Calculations on tantalum at the (11-21)[1-100] symmetric tilt grain boundary in hcp ruthenium (substituting for Ru 1.9 Å from the boundary plane, one solute atom per 0.84 nm²) with r²SCAN (remark: this method missed its lab check) yield a segregation energy from a substitutional site in bulk Ru (negative if bound) of -0.20 eV.